Simulation summary

Formula  System  Functional  Remark  Substitution energy (S taken from gaseous H2S minus H2, Mo returned to solid Mo) [eV]
S in place of one Mo atom 4.6 Å below the Mo/Si-terminated tetragonal MoSi2(110) surface  S relaxes off the site  BEEF-vdW on rescaled rev-vdW-DF2 geometries  the same calculation in rev-vdW-DF2 missed its lab check on pure metals  5.12